Computed values

orthorhombic AlBiGaP (Pmm2, No. 25); DFT (r2SCAN); energy of formation -0.20 eV per atom
tetragonal Na2O2Zn (I4/mmm, No. 139); SevenNet-0 (machine-learned potential); energy of formation -1.33 eV per atom [experimental value: Na2O2Zn (phase not stated): formation enthalpy -188 kcal/mol, or -1.63 eV/atom (298 K)]
hexagonal SeZr (P6_3/mmc, No. 194); DFT (r2SCAN); energy of formation -1.46 eV per atom
In2Al3As3Sb2 (R3m); DFT (PBEsol); energy of formation -0.18 eV per atom
orthorhombic IrSiY2 (Amm2, No. 38); r²SCAN+SOC; energy of formation -0.94 eV per atom
Ni6Ge2Si (P-62m); DFT (PBEsol); energy of formation -0.45 eV per atom
monoclinic AlGaSe3 (Cc, No. 9); SCAN+rVV10; energy of formation -0.79 eV per atom
Zr3S2Se4 (P-3m1); r²SCAN+rVV10; energy of formation -1.67 eV per atom